First-principles data

SevenNet-0 (machine-learned potential) run on Sc2Ga2SiO8 (C2/m) finished: Voigt–Reuss–Hill shear modulus = 67.79 GPa, aggregate Young's modulus Y (VRH) = 178.0 GPa, ν_VRH = 0.312, polycrystalline longitudinal sound velocity = 7.752 km/s, speed of sound (shear waves, polycrystal) = 4.048 km/s, Debye temperature from elastic constants = 590.6 K